Calculated properties

crystal & space group & theory & remark & result \\
\hline
Co4P4Se3S & R3 & PBEsol & - & hole eff. mass (directional harmonic avg.) 0.424 m₀; shear modulus (VRH average) 123.6 GPa; Hill-averaged Young's modulus 296.3 GPa; maximum zone-centre vibrational frequency of the computational cell 420.5 1/cm; energy relative to the composition-weighted average of CoPSe and CoPS in their P213 forms 11.52 meV atom⁻¹; ν$_{H}$ 0.199 \\
Al1 Ga2 N4 Y1 & I$\bar{4}$ & r2SCAN & - & hole eff. mass (directional harmonic avg.) 1.735 m₀ \\
Cl1 Li1 O4 & I$\bar{4}$2m & PBEsol & doubtful & hole eff. mass (directional harmonic avg.) 4.452 m₀ \\
In2PbCl2Br2 & C2/m & r2SCAN+rVV10 & - & hole eff. mass (directional harmonic avg.) 0.688 m₀; shear modulus (VRH average) 4.60 GPa; Hill-averaged Young's modulus 12.72 GPa; ν$_{H}$ 0.382; longitudinal sound velocity v$_{l}$ (polycrystalline) 2.237 km s⁻¹ \\
SrPb2S3 & P-3m1 & SCAN+rVV10 & - & hole eff. mass (directional harmonic avg.) 0.286 m₀ \\
Al2 Ga2 O8 Si1 & C2/m & N12 & - & hole eff. mass (directional harmonic avg.) 3.897 m₀ \\
K1 Na2 O1 P1 S3 & Cm & r2SCAN+D3(BJ)-ATM & - & hole eff. mass (directional harmonic avg.) 1.279 m₀ \\
As1 C1 Na1 O1 & R$\bar{3}$ & HLE17 & - & hole eff. mass (directional harmonic avg.) 2.540 m₀ \\
Fe2 Os1 P8 Ru1 & C2/m & mTASK & doubtful & hole eff. mass (directional harmonic avg.) 0.372 m₀ \\
Ba2 Mg1 O3 & P$\bar{3}$m1 & PBEsol & - & hole eff. mass (directional harmonic avg.) 1.025 m₀ \\
Bi6 O8 S1 & R$\bar{3}$ & r2SCAN & - & hole eff. mass (directional harmonic avg.) 1.609 m₀; shear modulus (VRH average) 22.18 GPa; Hill-averaged Young's modulus 47.27 GPa; elastic constant C$_{11}$ 57.80 GPa; elastic constant C$_{12}$ -6.50 GPa; elastic constant C$_{13}$ 3.18 GPa \\
As2 Ca1 Mg2 O8 & P$\bar{3}$ & HSE06 & doubtful & hole eff. mass (directional harmonic avg.) 7.261 m₀ \\
Li1 Mg1 Rb1 Te2 & I$\bar{4}$m2 & r2SCAN & - & hole eff. mass (directional harmonic avg.) 0.823 m₀ \\
RbCs2TeH & P4/mmm & mBJ & - & hole eff. mass (directional harmonic avg.) 0.919 m₀ \\
KCu3Se2 & P-3m1 & r2SCAN & - & hole eff. mass (directional harmonic avg.) 0.576 m₀ \\
Ti3Pt3Ge2Pb & I-4m2 & PBEsol & - & hole eff. mass (directional harmonic avg.) 0.621 m₀; shear modulus (VRH average) 57.56 GPa; Hill-averaged Young's modulus 153.7 GPa; elastic constant C$_{11}$ 243.0 GPa; elastic constant C$_{12}$ 95.66 GPa \\
Ba2AuP & Fm-3m & LDA & - & hole eff. mass (directional harmonic avg.) 0.193 m₀; shear modulus (VRH average) 26.58 GPa; Hill-averaged Young's modulus 67.46 GPa; elastic constant C$_{11}$ 89.15 GPa; elastic constant C$_{12}$ 28.46 GPa \\
Rb2HOCl & P21/m & PBEsol & doubtful & hole eff. mass (directional harmonic avg.) 7.714 m₀ \\
CoIr3Sb4TeSe3 & R3 & vdW-DF & - & hole eff. mass (directional harmonic avg.) 0.429 m₀ \\
AsSeBr & P3m1 & HLE16 & - & hole eff. mass (directional harmonic avg.) 1.135 m₀ \\
ZrTiPt2Si2 & P-4m2 & LDA & - & hole eff. mass (directional harmonic avg.) 0.609 m₀ \\
B2 Ba1 Ca1 O6 Sr1 & Cm & LDA & doubtful & hole eff. mass (directional harmonic avg.) 1.652 m₀ \\
Ag1 S1 Se1 Y1 & R$\bar{3}$m & rMS-RPBEl & - & hole eff. mass (directional harmonic avg.) 1.159 m₀; energy difference ΔE with respect to the P21 phase 32.01 meV atom⁻¹ \\
Sc1 Se3 Si1 & R$\bar{3}$ & rVV10 & doubtful: two programs disagree under rVV10 & hole eff. mass (directional harmonic avg.) 2.342 m₀ \\